First-principles data

When diffusion of interstitial Co in nickel disilicide (#225) is calculated with r2SCAN meta-GGA, the Bader atomic charge of cobalt in the transition-state configuration is -0.59 e, the transition-state cobalt magnetic moment is 0 μB, the defect relaxation volume in the saddle-point configuration is 10.5 Å3, the shortest Co-Si interatomic distance at the saddle point is 2.12 Å and the shortest Co-Ni interatomic distance at the saddle point is 2.36 Å.